| Compound | Symmetry | Functional | Result |
|---|---|---|---|
| BaZn(SeO3)2 | P21/c | r²SCAN+rVV10 | crystal density 4.78 g/cm^3; energy relative to the most stable decomposition products 5 meV atom⁻¹; cohesive energy E$_c$ 4.31 eV atom⁻¹ |
| rhombohedral As$_8$Te$_3$ | R$\bar{3}$m | r²SCAN+D4 | crystal density 6.03 g/cm^3; energy relative to the most stable decomposition products 48 meV atom⁻¹; density of states at the Fermi level 0.08 per eV per atom |
| cubic NiAuIn$_2$ | Fm$\bar{3}$m | r²SCAN+rVV10 | crystal density 11.66 g/cm^3; energy relative to the most stable decomposition products 210 meV atom⁻¹; cohesive energy E$_c$ 3.54 eV atom⁻¹; density of states at the Fermi level 0.28 per eV per atom |
| monoclinic Fe$_5$Co$_2$ | C2/m | DFT-r2SCAN | crystal density 8.21 g/cm^3; energy relative to the most stable decomposition products 2 meV atom⁻¹; cohesive energy E$_c$ 4.83 eV atom⁻¹; density of states at the Fermi level 0.34 per eV per atom |
| ScIn2 | Cmmm | DFT-r2SCAN | crystal density 6.73 g/cm^3; energy relative to the most stable decomposition products -18 meV atom⁻¹; cohesive energy E$_c$ 3.41 eV atom⁻¹; density of states at the Fermi level 0.45 per eV per atom |
| Sc3AsTe3 | Pm-3m | r²SCAN+rVV10 | crystal density 5.31 g/cm^3; energy relative to the most stable decomposition products 138 meV atom⁻¹; cohesive energy E$_c$ 4.67 eV atom⁻¹; density of states at the Fermi level 0.20 per eV per atom |
| rhombohedral Tm$_3$CrO$_6$ | R$\bar{3}$ | r²SCAN+U | crystal density 8.49 g/cm^3; energy relative to the most stable decomposition products 16 meV atom⁻¹ |
| tetragonal CuGa$_3$As$_2$Se$_2$ | P$\bar{4}$m2 | r²SCAN+rVV10 | crystal density 5.47 g/cm^3; energy relative to the most stable decomposition products 10 meV atom⁻¹; cohesive energy E$_c$ 3.59 eV atom⁻¹ |
| triclinic TiMo$_7$(P$_2$O$_7$)$_8$ | P$\bar{1}$ | r²SCAN+U | crystal density 3.38 g/cm^3; energy relative to the most stable decomposition products 5 meV atom⁻¹ |
| monoclinic double perovskite Sr$_2$SmNbO$_6$ | - | DFT-r2SCAN | crystal density 5.88 g/cm^3; energy relative to the most stable decomposition products -10 meV atom⁻¹ |
| tetragonal Na$_5$Gd$_4$Si$_4$O$_{16}$F | I$\bar{4}$ | DFT-r2SCAN | crystal density 5.06 g/cm^3; energy relative to the most stable decomposition products -6 meV atom⁻¹; cohesive energy E$_c$ 6.04 eV atom⁻¹ |
| rhombohedral Mg$_{16}$Sn$_{15}$SiO$_{48}$ | R3 | r²SCANh | crystal density 5.58 g/cm^3; energy relative to the most stable decomposition products 31 meV atom⁻¹ |
| monoclinic Nb$_2$As$_4$O$_{15}$ | P2$_1$ | DFT-r2SCAN | crystal density 3.71 g/cm^3; energy relative to the most stable decomposition products 70 meV atom⁻¹; cohesive energy E$_c$ 4.93 eV atom⁻¹ |
| Ba6Rh | Pnma | DFT-r2SCAN | crystal density 3.80 g/cm^3; cohesive energy E$_c$ 2.68 eV atom⁻¹; density of states at the Fermi level 0.90 per eV per atom |
| hexagonal Ta$_2$V$_3$Si | P6$_3$/mmc | DFT-PBEsol | crystal density 10.53 g/cm^3; energy relative to the most stable decomposition products 23 meV atom⁻¹; density of states at the Fermi level 0.88 per eV per atom |
| tetragonal Ti$_3$Cu$_2$ | I4/mmm | r²SCAN+rVV10 | crystal density 6.16 g/cm^3; energy relative to the most stable decomposition products 55 meV atom⁻¹; cohesive energy E$_c$ 4.67 eV atom⁻¹; density of states at the Fermi level 1.10 per eV per atom |